When Bi₂Ag₂Ba₂Se₃S₃ [Pm] is calculated with DFT (r2SCAN), the computed smallest direct gap is 1.271 eV.
We ran DFT (r2SCAN) on Sn₂Cd₂SiO₈ [C2/m] (P = 7.5 GPa) and found that its computed smallest direct gap is 1.689 eV.
When AlGa₅B₂N₈ [P3m1] (P = 12 GPa) is calculated with CAM-B3LYP, the computed smallest direct gap is 7.558 eV.
We ran r²SCAN+rVV10 on Pb4Ga4GeS12 [P-421c] (+3.6% biaxial strain in the (001) plane) and found that its computed smallest direct gap is 2.760 eV. In the lab, unstrained Pb4Ga4GeS12 (tetragonal, P-421c) shows a band gap of 2.35 eV (approximate).
We ran DD-PBE0 on Sc₂GeO₄ [Fd3̄m] (P = 4 GPa) and found that its computed smallest direct gap is 3.624 eV.
When TiBi₂CaO₆ [R3] (P = 8 GPa) is calculated with hybrid DFT (HSE06), the computed smallest direct gap is 4.119 eV and the median energy of the optical transitions is 7.710 eV.
When Bi₂AuCuTe₆ [Cm] (+2.4% strain along the [001] axis, no transverse cell relaxation) is calculated with hybrid DFT (HSE06), the computed smallest direct gap is 0.599 eV, the energy relative to the unstrained cell is 4.012 meV/atom and the uniaxial stress, positive in tension is 1.538 GPa.
When Ba2SnSeS6 [Pmn21] is calculated with M05-2X, the computed smallest direct gap is 3.814 eV.
We ran DFT (PBEsol) on CuSrTeF [P4/nmm] and found that its computed smallest direct gap is 1.433 eV.
We ran hybrid DFT (HSE06) on ZnLiSeH [R3̄m] and found that its computed smallest direct gap is 3.445 eV and its hole mass (harmonic mean over directions) is 0.522 m_e.
When SnBa₂Te₃ [C2/c] (+1.5% biaxial strain parallel to (001), zero out-of-plane strain) is calculated with hybrid DFT (HSE06), the computed smallest direct gap is 2.408 eV, the energy relative to the unstrained cell is 3.633 meV/atom and the mean in-plane stress, positive in tension is 0.978 GPa.
We ran rVV10 on C₆H₁₄As₄O₄Te₂ [P1̄] and found that its computed smallest direct gap is 0.622 eV.
We ran hybrid DFT (HSE06) on Si₃Ge₇ [I4̄m2] and found that its computed smallest direct gap is 0.931 eV.
When InAg₂BS₄ [I4̄] is calculated with DD-RSH-CAM, the computed smallest direct gap is 2.657 eV.
We ran r²SCAN+D4 on C₁₂H₆N₂O₂S [P2₁/c] (P = 6 GPa) and found that its computed smallest direct gap is 2.120 eV.
When ZrAl₄GeS₁₀ [Amm2] is calculated with DFT (PBEsol), the computed smallest direct gap is 0.716 eV.
When NaBa2Sr2B3N6 [Fmmm] (on the lattice of NaSr2Pb2B3N6) is calculated with DFT (r2SCAN), the computed smallest direct gap is 2.911 eV.
When calcium selenite [P2₁/c] is calculated with HLE17, the computed smallest direct gap is 5.249 eV.
When C₂H₆N₄Se₂ [P2₁/c] is calculated with DD-RSH-CAM, the computed smallest direct gap is 3.044 eV.
We ran GW (G₀W₀@HSE06) on Li₂Mg₂Ca₃P₄ [P3̄m1] and found that its computed smallest direct gap is 3.455 eV and its median energy of the optical transitions is 5.725 eV.
When GaInB₄As₆ [Cm] (-3% strain along the [001] axis, no transverse cell relaxation) is calculated with PBE0, the computed smallest direct gap is 1.671 eV.
When Re₂HfS₃Se₂Te [Cm] is calculated with hybrid DFT (HSE06), the computed smallest direct gap is 1.456 eV.
We ran hybrid DFT (HSE06) on RbCs₃Se₂ [P4̄m2] and found that its computed smallest direct gap is 2.603 eV and its hole mass (harmonic mean over directions) is 2.043 m_e.
When MoCaBa₂O₆ [C2/m] is calculated with DFT (r2SCAN), the computed smallest direct gap is 2.588 eV.
When a nanosheet of zirconium(IV) sulfide is calculated with hybrid DFT (HSE06), the computed smallest direct gap is 2.630 eV.
We ran GW (G₀W₀@PBE) on AsCl3 [R-3] (at 6 GPa) and found that its computed smallest direct gap is 5.057 eV.
We ran DFT (PBEsol) on Ga5Al3Sb6As2 [Cm] and found that its computed smallest direct gap is 0.437 eV.
We ran hybrid DFT (HSE06) on Y₂SrF₈ [P4/mmm] and found that its computed smallest direct gap is 8.913 eV.
We ran GW (G₀W₀@HSE06) on AgBC₄P₄ [P4̄3m] and found that its computed smallest direct gap is 5.617 eV and its median energy of the optical transitions is 7.515 eV.
When Ga₂In₄Se₅S [P3m1] (P = 4 GPa) is calculated with HSE06+D3, the computed smallest direct gap is 1.341 eV and the hole mass (harmonic mean over directions) is 0.258 m_e.
We ran LAK on K3Mg2F7 [I4/mmm] (-3% biaxial strain in the (001) plane, other dimensions held) and found that its computed smallest direct gap is 8.091 eV.
When C₇H₆As₂ [P2₁] is calculated with DSH, the computed smallest direct gap is 3.620 eV.